Zn2CdPbSe4(100) (space group I-4), 15.3 Å film by DFT-HSE06 -> surface energy per unit area 0.3 J/m2
Mn2DyGe2 (space group I4/mmm) by DFT-HSE06 -> theoretical VBM–CBM gap 0.0 eV
Zr5S2Se8 (space group C2/m), neutral S vacancy, 30-atom cell, from the pure elements by r2SCAN+D3(BJ)-ATM -> formation energy E_f 4.0 eV
Ge2SbSe3 (space group P2_1/m), free-standing 2D crystal, 2 layers by rMS-RPBEl -> E_vac − EF 4.9 eV
AlNiTh (space group P31m), substitutional Ge impurity at the Al site, 1 in 9 by r2SCAN+rVV10+SOC -> mean density of states in a window of roughly ±0.4 eV centred on EF 0.538 states/eV per atom
GaNb(001) (space group I4_1/amd), 9.8 Å film by DFT-PBEsol -> mean density of states in a window of roughly ±0.2 eV centred on EF 0.421 states/eV per atom
Co4Ca4B3C (space group I4mm) by DFT-PBEsol -> mean density of states in a window of roughly ±0.4 eV centred on EF 0.477 states/eV per atom, E_mix (ref. CaCoC and CaCoB, both P4/nmm) 1.591 meV per atom
BiZnTi, (001)-oriented film, about 14 Å thick ({001} on the underlying tetragonal axes) by HSE03+SOC -> theoretical VBM–CBM gap 0.0 eV
FeAlGe (space group P42/mmc), Ni substituting for Fe, 1 in 8 by DFT-r2SCAN -> substitution energy E_sub -0.8 eV
GaZn8Ag2 (space group C2/m) by PET-OMAD-S (machine-learned potential) -> cell volume per atom 15 Å³/atom
In3Pt2Sr(110) (space group Cmcm), 13.5 Å film by DFT-HSE06 -> E_vac − EF 2.6 eV
Si2CN4 (space group Pc), substitutional Ge impurity at the N site (3-fold site), 1 in 16 by PBEsol+SOC -> cell spin magnetic moment 1 Bohr magnetons, maximum local spin moment 0.347 Bohr magnetons, maximum absolute local orbital moment 0.006 Bohr magnetons